Within rev-vdW-DF2//r2SCAN+rVV10, Mo(NMe2)4 adsorbed on amorphous SiO2 with 2.1 OSiMe3 and 2.1 OH per nm² (0.69 intact molecules per nm²) (remark: not checked against measurements; one small patch, and a learned potential made the glass; the surface is metastable, as it has a lower form) is found to have an adsorption energy (negative if bound) of -0.65 eV.

Within LAK on r2SCAN geometries, an O atom (neighbours Ga at 1.91 Å (which has 4 O), Ga at 2.01 Å (4 O), Zn at 2.07 Å (5 O), In at 2.16 Å (5 O); 2.56 Å from the defect) at an O vacancy holding one H (charge +1; as H on metal; the missing O was bonded to 3 In and 1 Ga; nearest metals Ga at 1.9 Å, In at 2.2 Å, In at 2.4 Å, In at 2.6 Å and Ga at 3.6 Å) in amorphous InGaZnO4 (remark: such values missed their lab check; a learned potential made the glass) is found to have a C_Q(¹⁷O) of -1.91 MHz and an asymmetry parameter of the nuclear quadrupole interaction of 0.70.

Within transition-state theory on ωB97M-V//r2SCAN+rVV10, the reaction O-H* + HfCp2Cl2 → O-Hf(C5H5)2Cl* + HCl (HfCp2Cl2 = dichlorobis(cyclopentadienyl)hafnium) at a full inhibitor layer of aniline (bound by aniline + OH* → C6H6N* + H2O; 4.2 per nm²) on amorphous HfO2 with 6.7 OH per nm² (1.19 nm² cell, gas at 10 Pa) (remark: not checked against measurements; from a constrained structure, not a true saddle; one patch of a glass that a learned potential made; the final products' energy is unknown; with estimated vibrations) is found to have a log10 of the site-normalised net rate (s⁻¹) at 150 °C, parallel reactions not considered of -40.9, a log10 of the site-normalised net rate (s⁻¹) at 250 °C, parallel reactions not considered of -33.2 and a log10 of the site-normalised net rate (s⁻¹) at 350 °C, parallel reactions not considered of -27.9.

Within r2SCAN+rVV10, the band of the antisymmetric B-H stretch of BH2 bonded to two Si (one mode per cell) at the reacting site after the step BH3(g) + H* → BH2* + H2(g) (at a surface Si atom) on H/Si(001)-(2×1) (in-plane cell area of 2.4 nm²) (remark: not checked against measurements; this method's intensities are noisy on Si and Ge, and weak ones by twofold or more; the product may have lower forms) is found to have an IR band intensity per simulation cell (electric field along the surface normal) of 0.0 km/mol.

Within rev-vdW-DF2, an acac overlayer on the mixed Al/Sc termination of Al3Sc(111) (1.16 nm² cell, acac: acetylacetonate) (remark: not checked against measurements; the surface itself rearranges) is found to have a Ē_f per adsorbate (θ = 3.4 nm⁻², zero of energy: CH4(g), H2O(g), H2(g)) of 3.32 eV.

A Ga atom (bonded to 6 O; 2.93 Å from the defect) at interstitial H (charge -1; as a hydroxyl; nearest metals Zn at 2.4 Å, Zn at 2.5 Å, Zn at 2.6 Å, Zn at 2.8 Å and Ga at 2.8 Å) in amorphous Ga-Zn oxide (Ga:Zn = 2:1) was studied in DFT-r2SCAN (remark: not checked against measurements; a learned potential made the glass; metals trap two of the electrons, and in HSE06 such forms are almost never as stable as charge +1; includes a lasting rearrangement of the glass; without the cell's charged background, about 0.2 eV higher per unit of positive charge; with the core hole its sign may differ), where its Ga 1s binding energy shift in the initial-state approximation, relative to the Ga mean in the pristine film equals -0.56 eV and its initial-state ΔBE(Ga 1s) vs. the same atom without the defect equals -0.25 eV.

Within r2SCAN ΔSCF, a Zn atom (neighbours O at 1.91, 1.94 and 1.95 Å; H at 1.70 Å; nearest metal In at 2.87 Å; 1.7 Å from the defect) at an O vacancy holding one H (charge -1; as H on metal; the missing O was bonded to 2 In and 2 Zn; nearest metals Zn at 1.9 Å, Zn at 2.0 Å, In at 2.2 Å, In at 2.4 Å and Zn at 3.3 Å) in amorphous In-Zn-O with In:Zn = 1:2 (remark: not checked against measurements; a learned potential made the glass; it may ionize in a larger cell; metals trap two of the electrons, and in HSE06 such forms are almost never as stable as charge +1; without the cell's charged background, about 0.2 eV higher per unit of positive charge) is found to have a zinc 2p core-level binding energy minus its mean value in the film without defects of 0.20 eV.

Within DFT (LDA), Sr-substituted polar orthorhombic HfO2 with Sr on 6.25% of cation sites and 3.12% of the O sites vacant to compensate it (coherently strained (001) film, 0% biaxial, disorder represented by one Hf30Sr2O62 quasirandom cell, single ferroelectric domain, 1-axis long, 3-axis parallel to the fluorite-referenced polarization) (remark: not checked against measurements) is found to have an elastic stiffness coefficient c11 (Voigt notation) of 383 GPa, an elastic stiffness coefficient c22 (Voigt notation) of 361 GPa, an elastic stiffness coefficient c33 (Voigt notation) of 363 GPa, an elastic stiffness coefficient c23 (Voigt notation) of 124 GPa, an elastic stiffness coefficient c13 (Voigt notation) of 127 GPa and an elastic stiffness coefficient c12 (Voigt notation) of 154 GPa.

interstitial Cu in amorphous ZrO2 (total cell charge +1, mean over cells of the lowest-energy site) was studied in DFT-r2SCAN (remark: this method missed its lab check; a learned potential made the glass), where its NN distance around Cu equals 1.92 angstrom.

Within PBEsol + Landauer transport, Co at the Σ7 (21-30)[0001] symmetric tilt grain boundary in hcp Ru (substitutional solute on the Ru site, 1.64 atoms nm⁻²) (remark: the same calculation in r2SCAN missed its lab check on pure metals' clean boundaries; what a magnetic solute adds depends strongly on the functional; the functionals differ on the solute's moment; may not be converged) is found to have an impurity-induced excess boundary resistance (resistance × area) of -0.008 fΩ m², a resistance–area product (RA) of 0.572 fΩ m², an average reflection probability R of 45.5 % and a Landauer conductance per unit area of 0.7951 ×10¹⁵ S/m².

One NO molecule in a-Si:H supercell of composition H12Si108 (hydrogen atomic fraction 10%) was studied in rev-vdW-DF2 on r2SCAN+rVV10 geometries (remark: not checked against measurements; a learned potential made the glass; the search can miss sites where the gas takes an electron or reacts; for the intact gas, which may also react with the glass; may be too low, as a cell with no path isn't counted; in some cells the gas reacts beyond the saddle), where its barrier to permeation (highest point of the easiest path through the glass, relative to the free gas, median from one cell) equals 1.10 eV and its barrier to diffusion (highest point of the easiest path through the glass, relative to the lowest site, median from one cell) equals 1.26 eV.